Relaxed structures from a DFT study of interstitial Mg at the perfect basal screw dislocation in AlN (P63mc)

They can include metastable forms and reference structures, such as a clean host or a free molecule. Learned potentials proposed many of the starting structures, and made any amorphous part.

The defect in the perfect supercell (Al288MgN288), relaxed in r2SCAN:
577
Lattice="16.144 -14.9349 0 16.144 14.9349 0 0 0 12.4276" pbc="T T T"
N 17.911 -13.044 0
Al 14.342 -12.463 0
N 14.351 -10.564 0
N 19.721 -10.523 0
Al 12.556 -9.975 0
Al 17.913 -9.943 0
N 12.562 -8.077 0
N 17.934 -8.056 0
N 23.319 -8.056 0
Al 8.973 -7.486 0
Al 14.354 -7.483 0
Al 19.728 -7.466 0
N 8.977 -5.579 0
N 14.359 -5.585 0
N 19.733 -5.573 0
N 25.112 -5.575 0
Al 7.183 -5 0
Al 12.566 -5.002 0
Al 17.939 -4.987 0
Al 23.319 -4.983 0
N 7.197 -3.074 0
N 12.568 -3.1 0
N 17.941 -3.09 0
N 23.318 -3.086 0
N 28.693 -3.095 0
Al 9.037 -2.581 0
Al 3.582 -2.525 0
Al 14.363 -2.507 0
Al 19.734 -2.498 0
Al 25.11 -2.499 0
N 9.131 -0.68 0
N 3.638 -0.58 0
N 14.366 -0.608 0
N 19.735 -0.6 0
N 25.11 -0.601 0
N 30.488 -0.609 0
Al 7.417 -0.195 -0.001
Al 1.786 -0.008 0
Al 12.578 -0.022 0
Al 17.943 -0.013 0
Al 23.318 -0.011 0
Al 28.693 -0.016 0
Mg 5.386 0.87 0
N 7.157 1.828 -0.001
N 12.561 1.879 0
N 17.94 1.887 0
N 23.318 1.889 0
N 28.696 1.884 0
Al 8.982 2.462 0
Al 14.357 2.471 0
Al 19.733 2.476 0
Al 25.111 2.476 0
Al 3.495 2.56 0
N 8.959 4.358 0
N 14.349 4.37 0
N 19.732 4.377 0
N 25.113 4.377 0
Al 7.184 4.995 0
Al 12.558 4.963 0
Al 17.938 4.96 0
Al 23.32 4.965 0
N 12.553 6.861 0
N 17.938 6.861 0
N 23.321 6.869 0
Al 14.347 7.449 0
Al 8.972 7.465 0
Al 19.729 7.45 0
N 14.343 9.348 0
N 19.73 9.36 0
Al 12.55 9.94 0
Al 17.93 9.934 0
N 17.937 11.844 0
Al 14.341 12.425 0
N 6.253 -0.579 1.506
N 4.496 1.828 1.533
N 17.033 9.344 1.549
N 15.237 -13.057 1.555
Al 17.017 -12.457 1.563
N 11.66 -10.562 1.554
N 17.039 -10.56 1.554
Al 15.241 -9.97 1.555
Al 20.624 -9.94 1.56
N 9.869 -8.071 1.553
N 15.25 -8.073 1.554
N 20.628 -8.056 1.554
Al 11.667 -7.491 1.554
Al 17.04 -7.474 1.557
Al 22.424 -7.465 1.556
N 6.279 -5.574 1.552
N 11.673 -5.593 1.555
N 17.046 -5.578 1.556
N 22.422 -5.572 1.554
Al 9.881 -5.016 1.563
Al 15.252 -4.993 1.555
Al 20.629 -4.983 1.554
Al 26.008 -4.987 1.554
N 4.476 -3.076 1.566
N 9.892 -3.12 1.571
N 15.255 -3.094 1.554
N 20.629 -3.086 1.554
N 26.006 -3.09 1.553
Al 6.281 -2.525 1.555
Al 11.684 -2.516 1.56
Al 17.047 -2.502 1.554
Al 22.422 -2.498 1.554
Al 27.798 -2.504 1.553
N 0.898 -0.611 1.552
N 11.699 -0.615 1.565
N 17.049 -0.603 1.554
N 22.422 -0.599 1.553
N 27.798 -0.604 1.552
Al 9.927 -0.024 1.581
Al 15.258 -0.016 1.555
Al 20.63 -0.011 1.553
Al 26.006 -0.013 1.553
Al 31.379 -0.022 1.552
N 9.87 1.874 1.554
N 15.251 1.883 1.554
N 20.629 1.889 1.553
N 26.007 1.887 1.553
Al 11.672 2.473 1.554
Al 17.044 2.474 1.553
Al 22.422 2.477 1.553
Al 27.8 2.474 1.554
Al 6.326 2.561 1.632
N 6.284 4.412 1.562
N 11.658 4.371 1.552
N 17.041 4.374 1.553
N 22.422 4.377 1.552
Al 9.868 4.964 1.554
Al 15.247 4.96 1.553
Al 20.629 4.964 1.553
Al 26.01 4.962 1.553
N 9.862 6.862 1.551
N 15.243 6.859 1.553
N 20.629 6.867 1.552
Al 17.036 7.444 1.551
Al 11.658 7.452 1.553
Al 22.424 7.451 1.554
N 11.655 9.351 1.553
Al 15.238 9.934 1.553
Al 20.626 9.933 1.556
N 15.239 11.836 1.552
Al 17.029 12.418 1.556
Al 4.365 -0.193 1.754
N 17.934 -13.062 3.106
Al 14.341 -12.463 3.109
N 14.35 -10.564 3.108
N 19.737 -10.577 3.098
Al 12.556 -9.974 3.108
Al 17.936 -9.97 3.107
N 12.56 -8.076 3.108
N 17.942 -8.073 3.107
N 23.321 -8.055 3.111
Al 8.971 -7.49 3.109
Al 14.353 -7.484 3.109
Al 19.731 -7.469 3.11
N 8.971 -5.589 3.111
N 14.358 -5.586 3.108
N 19.734 -5.575 3.108
N 25.112 -5.577 3.106
Al 7.18 -5.002 3.11
Al 12.566 -5.001 3.11
Al 17.94 -4.987 3.109
Al 23.319 -4.985 3.108
N 7.177 -3.091 3.103
N 12.571 -3.101 3.113
N 17.942 -3.089 3.108
N 23.317 -3.088 3.107
N 28.692 -3.096 3.106
Al 8.98 -2.517 3.109
Al 14.363 -2.507 3.11
Al 19.734 -2.498 3.107
Al 25.11 -2.5 3.107
N 8.969 -0.61 3.099
N 14.367 -0.608 3.112
N 19.735 -0.6 3.107
N 25.11 -0.601 3.106
N 30.486 -0.61 3.105
Al 1.735 -0.026 3.135
Al 7.179 -0.009 3.107
Al 12.581 -0.018 3.117
Al 17.943 -0.013 3.107
Al 23.318 -0.011 3.106
Al 28.691 -0.017 3.106
N 7.19 1.891 3.126
N 12.563 1.882 3.108
N 17.94 1.886 3.107
N 23.318 1.889 3.106
N 28.695 1.883 3.107
Al 3.581 2.463 3.111
Al 8.992 2.478 3.118
Al 14.357 2.473 3.107
Al 19.733 2.476 3.106
Al 25.111 2.475 3.106
N 8.971 4.375 3.108
N 14.35 4.371 3.106
N 19.732 4.376 3.106
N 25.113 4.375 3.107
Al 7.188 4.993 3.126
Al 12.557 4.961 3.107
Al 17.937 4.961 3.106
Al 23.32 4.961 3.106
N 12.552 6.86 3.106
N 17.935 6.862 3.106
N 23.32 6.862 3.105
Al 14.346 7.447 3.106
Al 19.729 7.447 3.107
Al 8.973 7.462 3.108
N 14.343 9.346 3.106
N 19.726 9.353 3.107
Al 12.55 9.939 3.107
Al 17.919 9.915 3.109
N 17.908 11.812 3.113
Al 14.34 12.424 3.107
Al 3.552 -2.584 3.154
N 3.502 -0.685 3.231
N 15.24 -13.054 4.661
Al 17.032 -12.462 4.664
N 11.66 -10.563 4.661
N 17.043 -10.565 4.66
Al 15.246 -9.973 4.661
Al 20.628 -9.969 4.66
N 9.869 -8.075 4.661
N 15.251 -8.075 4.66
N 20.628 -8.072 4.659
Al 11.663 -7.487 4.661
Al 17.043 -7.481 4.661
Al 22.421 -7.47 4.663
N 6.283 -5.591 4.66
N 11.665 -5.588 4.661
N 17.046 -5.583 4.661
N 22.421 -5.575 4.661
Al 9.873 -5.001 4.662
Al 15.253 -4.995 4.662
Al 20.629 -4.984 4.662
Al 26.007 -4.989 4.661
N 4.489 -3.126 4.676
N 9.872 -3.099 4.661
N 15.256 -3.096 4.662
N 20.63 -3.087 4.661
N 26.004 -3.091 4.66
Al 6.278 -2.52 4.663
Al 11.669 -2.511 4.661
Al 17.048 -2.502 4.662
Al 22.422 -2.498 4.66
Al 27.796 -2.505 4.66
N 0.86 -0.619 4.675
N 6.273 -0.613 4.652
N 11.666 -0.61 4.66
N 17.049 -0.603 4.662
N 22.423 -0.599 4.66
N 27.795 -0.605 4.658
Al 4.48 -0.025 4.699
Al 9.874 -0.023 4.663
Al 15.258 -0.016 4.663
Al 20.631 -0.011 4.66
Al 26.004 -0.014 4.659
Al 31.363 -0.019 4.667
N 4.485 1.874 4.658
N 9.875 1.877 4.663
N 15.252 1.883 4.661
N 20.629 1.888 4.66
N 26.006 1.886 4.66
Al 6.279 2.478 4.677
Al 11.67 2.472 4.662
Al 17.044 2.473 4.66
Al 22.422 2.475 4.66
Al 27.799 2.473 4.66
N 6.279 4.375 4.661
N 11.661 4.37 4.661
N 17.041 4.372 4.659
N 22.423 4.375 4.66
Al 9.872 4.966 4.663
Al 15.246 4.958 4.66
Al 20.629 4.96 4.659
Al 26.01 4.96 4.661
N 9.864 6.864 4.661
N 15.241 6.857 4.66
N 20.629 6.861 4.659
Al 17.035 7.44 4.662
Al 22.425 7.443 4.66
Al 11.659 7.452 4.66
N 17.029 9.338 4.664
N 11.655 9.35 4.66
Al 15.236 9.931 4.662
Al 20.631 9.913 4.669
N 15.229 11.831 4.663
Al 17.017 12.414 4.667
N 17.934 -13.06 6.214
Al 14.342 -12.461 6.214
N 14.351 -10.563 6.214
N 19.731 -10.564 6.214
Al 12.556 -9.974 6.214
Al 17.936 -9.969 6.214
N 12.56 -8.075 6.214
N 17.94 -8.072 6.214
N 23.318 -8.068 6.214
Al 8.972 -7.488 6.214
Al 14.354 -7.485 6.214
Al 19.732 -7.479 6.214
N 8.974 -5.587 6.214
N 14.356 -5.586 6.214
N 19.735 -5.581 6.214
N 25.11 -5.579 6.214
Al 7.181 -5.004 6.214
Al 12.563 -4.998 6.214
Al 17.942 -4.991 6.214
Al 23.319 -4.985 6.214
N 7.18 -3.1 6.214
N 12.564 -3.098 6.214
N 17.944 -3.092 6.214
N 23.317 -3.088 6.214
N 28.687 -3.098 6.214
Al 3.578 -2.527 6.214
Al 8.976 -2.514 6.214
Al 14.358 -2.507 6.214
Al 19.735 -2.498 6.214
Al 25.11 -2.5 6.214
N 3.572 -0.623 6.214
N 8.972 -0.612 6.214
N 14.357 -0.607 6.214
N 19.736 -0.6 6.214
N 25.11 -0.601 6.214
N 30.469 -0.611 6.214
Al 1.774 -0.028 6.214
Al 7.183 -0.027 6.214
Al 12.564 -0.02 6.214
Al 17.944 -0.012 6.214
Al 23.318 -0.012 6.214
Al 28.683 -0.016 6.214
N 7.18 1.874 6.213
N 12.563 1.88 6.214
N 17.941 1.887 6.214
N 23.318 1.888 6.214
N 28.694 1.884 6.214
Al 3.579 2.475 6.214
Al 8.977 2.472 6.214
Al 14.356 2.471 6.214
Al 19.734 2.475 6.214
Al 25.111 2.474 6.214
N 8.97 4.371 6.214
N 14.351 4.37 6.214
N 19.733 4.375 6.214
N 25.113 4.373 6.214
Al 7.179 4.971 6.214
Al 12.559 4.961 6.214
Al 17.937 4.956 6.214
Al 23.32 4.96 6.214
N 12.553 6.859 6.214
N 17.933 6.853 6.214
N 23.322 6.859 6.214
Al 14.346 7.446 6.214
Al 19.727 7.436 6.214
Al 8.969 7.458 6.214
N 14.34 9.344 6.214
N 19.723 9.333 6.214
Al 12.549 9.938 6.214
Al 17.929 9.924 6.214
N 17.928 11.827 6.214
Al 14.332 12.423 6.214
Al 4.48 -0.025 7.728
N 15.24 -13.054 7.766
Al 17.032 -12.462 7.763
N 11.66 -10.563 7.767
N 17.043 -10.565 7.768
Al 15.246 -9.973 7.767
Al 20.628 -9.969 7.767
N 9.869 -8.075 7.766
N 15.251 -8.075 7.767
N 20.628 -8.072 7.769
Al 11.663 -7.487 7.766
Al 17.043 -7.481 7.766
Al 22.421 -7.47 7.764
N 6.283 -5.591 7.767
N 11.665 -5.588 7.767
N 17.046 -5.583 7.767
N 22.421 -5.575 7.766
Al 9.873 -5.001 7.765
Al 15.253 -4.995 7.766
Al 20.629 -4.984 7.766
Al 26.007 -4.989 7.767
N 4.489 -3.125 7.751
N 9.872 -3.099 7.766
N 15.256 -3.096 7.765
N 20.63 -3.087 7.767
N 26.004 -3.091 7.767
Al 6.278 -2.52 7.764
Al 11.669 -2.512 7.766
Al 17.047 -2.502 7.766
Al 22.422 -2.498 7.767
Al 27.796 -2.505 7.768
N 0.859 -0.619 7.753
N 6.273 -0.613 7.776
N 11.666 -0.61 7.768
N 17.049 -0.603 7.766
N 22.423 -0.599 7.768
N 27.795 -0.605 7.769
Al 9.874 -0.023 7.764
Al 15.258 -0.016 7.764
Al 20.631 -0.011 7.768
Al 26.004 -0.014 7.768
Al 31.363 -0.02 7.76
N 4.485 1.874 7.769
N 9.875 1.877 7.764
N 15.252 1.883 7.767
N 20.629 1.888 7.768
N 26.006 1.886 7.768
Al 6.279 2.478 7.75
Al 11.67 2.472 7.765
Al 17.044 2.473 7.768
Al 22.422 2.475 7.768
Al 27.799 2.473 7.767
N 6.279 4.375 7.766
N 11.661 4.371 7.767
N 17.041 4.372 7.769
N 22.423 4.375 7.768
Al 9.872 4.966 7.764
Al 15.246 4.958 7.768
Al 20.629 4.96 7.768
Al 26.01 4.96 7.767
N 9.864 6.864 7.767
N 15.241 6.857 7.768
N 20.629 6.861 7.769
Al 17.035 7.44 7.765
Al 22.425 7.443 7.767
Al 11.659 7.452 7.767
N 17.029 9.338 7.764
N 11.655 9.35 7.768
Al 15.236 9.931 7.766
Al 20.631 9.913 7.758
N 15.229 11.831 7.765
Al 17.017 12.414 7.76
N 3.502 -0.684 9.197
N 17.934 -13.062 9.322
Al 14.341 -12.463 9.318
N 14.35 -10.564 9.32
N 19.737 -10.576 9.33
Al 12.556 -9.974 9.319
Al 17.936 -9.97 9.32
N 12.56 -8.076 9.319
N 17.942 -8.073 9.321
N 23.321 -8.055 9.316
Al 8.971 -7.49 9.319
Al 14.353 -7.484 9.319
Al 19.731 -7.469 9.317
N 8.971 -5.589 9.317
N 14.358 -5.586 9.319
N 19.734 -5.575 9.319
N 25.112 -5.577 9.321
Al 7.18 -5.002 9.318
Al 12.566 -5.001 9.318
Al 17.94 -4.987 9.319
Al 23.319 -4.985 9.319
N 7.177 -3.091 9.324
N 12.571 -3.101 9.315
N 17.942 -3.089 9.32
N 23.317 -3.088 9.32
N 28.692 -3.096 9.321
Al 3.552 -2.584 9.274
Al 8.98 -2.517 9.319
Al 14.363 -2.507 9.317
Al 19.734 -2.498 9.32
Al 25.11 -2.5 9.321
N 8.969 -0.61 9.329
N 14.367 -0.608 9.316
N 19.735 -0.6 9.32
N 25.11 -0.601 9.322
N 30.486 -0.61 9.322
Al 1.735 -0.026 9.292
Al 7.179 -0.008 9.32
Al 12.581 -0.018 9.31
Al 17.943 -0.013 9.32
Al 23.318 -0.011 9.321
Al 28.691 -0.017 9.322
N 7.19 1.891 9.3
N 12.563 1.881 9.319
N 17.94 1.886 9.321
N 23.318 1.889 9.321
N 28.695 1.883 9.32
Al 3.581 2.463 9.316
Al 8.992 2.478 9.309
Al 14.357 2.473 9.32
Al 19.733 2.476 9.321
Al 25.111 2.475 9.321
N 8.971 4.375 9.319
N 14.35 4.371 9.322
N 19.732 4.376 9.322
N 25.113 4.375 9.321
Al 7.188 4.993 9.301
Al 12.557 4.961 9.32
Al 17.937 4.961 9.321
Al 23.32 4.961 9.322
N 12.552 6.86 9.321
N 17.935 6.862 9.321
N 23.32 6.862 9.323
Al 14.346 7.447 9.321
Al 19.729 7.447 9.321
Al 8.973 7.462 9.32
N 14.343 9.347 9.322
N 19.726 9.353 9.32
Al 12.55 9.939 9.321
Al 17.919 9.915 9.318
N 17.908 11.812 9.315
Al 14.34 12.424 9.32
Al 4.366 -0.195 10.673
Al 9.927 -0.024 10.846
Al 6.326 2.561 10.795
N 15.238 -13.057 10.872
Al 17.017 -12.457 10.864
N 11.66 -10.562 10.874
N 17.038 -10.56 10.873
Al 15.241 -9.97 10.872
Al 20.625 -9.94 10.867
N 9.869 -8.071 10.874
N 15.25 -8.073 10.873
N 20.628 -8.056 10.873
Al 11.667 -7.491 10.874
Al 17.04 -7.474 10.87
Al 22.424 -7.465 10.871
N 6.279 -5.574 10.875
N 11.673 -5.593 10.873
N 17.046 -5.578 10.872
N 22.422 -5.572 10.874
Al 9.882 -5.016 10.864
Al 15.252 -4.993 10.873
Al 20.629 -4.983 10.873
Al 26.008 -4.987 10.874
N 4.476 -3.075 10.861
N 9.892 -3.119 10.857
N 15.255 -3.094 10.873
N 20.629 -3.086 10.874
N 26.006 -3.09 10.874
Al 6.281 -2.525 10.873
Al 11.684 -2.516 10.867
Al 17.047 -2.502 10.873
Al 22.422 -2.497 10.874
Al 27.798 -2.504 10.874
N 0.899 -0.611 10.876
N 6.253 -0.58 10.921
N 11.699 -0.615 10.862
N 17.049 -0.603 10.874
N 22.422 -0.599 10.874
N 27.798 -0.604 10.875
Al 15.258 -0.016 10.873
Al 20.63 -0.011 10.874
Al 26.006 -0.013 10.874
Al 31.379 -0.022 10.875
N 4.496 1.828 10.893
N 9.87 1.874 10.873
N 15.251 1.883 10.874
N 20.629 1.889 10.874
N 26.007 1.887 10.874
Al 11.672 2.473 10.874
Al 17.044 2.474 10.874
Al 22.422 2.477 10.875
Al 27.799 2.474 10.874
N 6.284 4.412 10.866
N 11.658 4.371 10.875
N 17.041 4.374 10.874
N 22.422 4.377 10.875
Al 9.868 4.964 10.874
Al 15.247 4.96 10.874
Al 20.629 4.964 10.875
Al 26.01 4.962 10.874
N 9.862 6.862 10.876
N 15.243 6.859 10.875
N 20.629 6.868 10.875
Al 17.036 7.444 10.876
Al 11.658 7.452 10.874
Al 22.424 7.451 10.873
N 17.033 9.344 10.879
N 11.655 9.351 10.874
Al 15.238 9.934 10.874
Al 20.626 9.933 10.872
N 15.239 11.836 10.875
Al 17.029 12.418 10.871
